Computed values

With r²SCAN, we obtain for TlIn2Ga2O6(AsO4) in R-3 a ΔHf of -1.57 eV atom⁻¹.
Calculations on Co2Re2YCa2Si4 in I-4m2 with r²SCAN yield a ΔHf of -0.47 eV atom⁻¹.